tetragonal InSe2Tl; HSE06; computed least direct gap: 1.10 eV; computed band gap with spin-orbit coupling: 0.89 eV [expt.: smallest direct gap 1.36 eV (TlSe type, single crystal, forbidden direct transition, extrapolated to zero pressure, optical absorption), band gap 1.21 eV (single crystal, indirect)]
Tl2AlGe3SiBO12 (I-4), (100) surface; r2SCAN; ionization potential: 6.32 eV